Simulation summary

Ca7Ge2S6 (R-3m)
functional: r²SCAN+rVV10, harmonic
frequency of the lowest-lying optic mode at the Brillouin-zone centre (r²SCAN, imaginary taken as negative): 47 1/cm
r2SCAN frequency of the highest-lying Γ phonon before the LO-TO correction: 350 1/cm
r2SCAN frequency of the softest cell-doubling mode (imaginary shown as negative): 24 1/cm
r2SCAN most negative phonon frequency (0 if no imaginary modes): 0 1/cm
r²SCAN maximum phonon frequency ω_max: 358 1/cm
first moment of the normalized r2SCAN phonon density of states: 197 1/cm

SnPd2Ba (P63/mmc, no. 194)
functional: r2SCAN
bulk modulus B: 59 GPa

Ca4Ti3O10 (Pbca)
functional: HSE06
calculated E_g^dir: 4.10 eV
crystal density: 3.90 g cm⁻³
energy relative to competing phases: 17 meV/atom

PtCu2Zn (P4/mmm), (221) surface
functional: r²SCAN+rVV10
work function φ: 4.8 eV

Ag8In8SbTe7S7At (P1)
functional: HSEsol
magnetization M: 0.0 Bohr magnetons per atom

La3Ge2C12 (P-3m1, no. 164), spin-paired calculation
functional: r²SCAN+D4
volume per atom: 15 A^3/atom

Ga10As13I3 (Pm-3)
functional: r2SCAN
volume per atom: 24 A^3/atom

LiCuCdGeS4 (Pc)
functional: r2SCAN
bulk modulus B: 55 GPa

Sr3O4H2 (R-3m, no. 166)
functional: r²SCAN+rVV10
magnetization M: 0.0 Bohr magnetons per atom

Ga7Zn2As9 (Imm2, no. 44), (011) face
functional: r2SCAN
surface energy γ: 0.7 J/m^2

Ba2P2S6 (P-3m1, no. 164)
functional: r²SCAN+rVV10
crystal density: 3.65 g cm⁻³
energy relative to competing phases: 41 meV/atom
atomisation energy per atom: 4.36 eV/atom

WLuO4 (P2/c, no. 13), (010) face
functional: r²SCAN+U
energy of adsorption of NH3 at a metal or metalloid ion site: -1.12 eV

ordered BeTe0.25S0.75 (Pmn21, no. 31)
functional: r2SCAN
heat of formation: -1.0 eV/atom

CeBN2 (P-1, no. 2), neutral vacant N site (VN), N-rich limit
functional: r2SCAN
defect formation enthalpy ΔH_f: 3.3 eV

Mo20FeSi42 (Immm)
functional: r2SCAN
heat of formation: -0.4 eV/atom

SnInPd (Cmce, no. 64), (110) face
functional: r2SCAN
surface energy γ: 0.9 J/m^2

Pb11GdSbTe17 (P1), (12-3) surface
functional: r²SCAN+rVV10
remark: perhaps lowered by a distortion
surface energy γ: 0.4 J/m^2

AgNdCl4 (P3, no. 143), (11-20) face
functional: r²SCAN+rVV10
surface energy γ: 0.5 J/m^2

VRa2O2N2H (Pnma, no. 62)
functional: r²SCAN+D4
crystal density: 7.09 g cm⁻³
energy relative to competing phases: -43 meV/atom

Mg22Y7 (R3m, no. 160)
functional: r2SCAN
heat of formation: 0.0 eV/atom

Ac4Bi2MgO4 (I4/mmm)
functional: HSE06 with spin-orbit coupling
calculated band-gap energy: 0.1 eV

Zr2Pa3N5 (R-3m, no. 166), (10-110) face
functional: r2SCAN
non-dissociative N2 adsorption energy with the r2SCAN functional: -1.41 eV

AlGaRu (Fdd2, no. 43)
functional: HSE06
heat of formation: -0.7 eV/atom

pyrite-type CdS2, (100) face
functional: r²SCAN+rVV10
ionization potential: 5.2 eV

Mn8Ca3NaO16 (Pm, no. 6)
functional: r²SCAN+U
volume per atom: 11 A^3/atom

spinel V2GaO4
functional: r2SCAN
Wulff-averaged surface energy: 1.37 J/m^2
equilibrium morphology flatness: 1
elongation ratio of the Wulff shape: 1
energy of formation of a 5 nm nanocrystal: -2.306 eV/atom

CuTe2O4I (Pca21, no. 29), Sb substitutional on Te (SbTe)
functional: a hydrogen-like model (on r²SCAN+rVV10's band mass)
remark: a hydrogen-like estimate
dopant acceptor level above the VBM: 0.14 eV
distance of the deepest charge transition level from the closer band edge: 0.14 eV

AlIn2As3 (Pmn21, no. 31)
functional: r²SCAN+rVV10
heat of formation: -0.4 eV/atom

Nb5C2 (C2/c, no. 15)
functional: r2SCAN
elastic shear modulus: 76 GPa
elastic modulus: 206 GPa

Sn2InTe2Br (P21/m, no. 11)
functional: r²SCAN+rVV10
heat of formation: -0.4 eV/atom

Nb2TaO6 (P42/mnm, no. 136), (100) face
functional: r2SCAN
remark: perhaps lowered by a distortion
surface energy γ: 1.2 J/m^2

Sc6Au7LuO14 (P63/m, no. 176)
functional: r2SCAN
volume per atom: 14 A^3/atom